Simulation summary

At the r2SCAN on r2SCAN+rVV10 geometries level, a surface Cu atom (bonded to 7 Cu, and to N of the adsorbate; 0.1 Å above the adsorbate-free surface's top heavy atom; one of 3 alike) beside the adsorbed product of the step N2H4 → NHNH2* + H* (N2H4 dissociates at a bond to H) on clean Cu(110) (at a coverage of 0.93/nm²) (remark: the product may have lower forms) shows a ground-state Bader charge of Cu of 0.16 e, a Bader charge of Cu with the core hole (hole charge included) of 0.63 e and a spread of initial-state Cu 2p3/2 binding-energy shifts over like sites (maximum minus minimum) of 0.18 eV. At the DFT-r2SCAN level, a nearest-neighbor Cl_O–V_Cu pair in cuprite (red copper oxide) (net charge 0 e) shows an avg. Bader charge (3 Cu sites, 4.6 Å from defect center) of 0.55 e.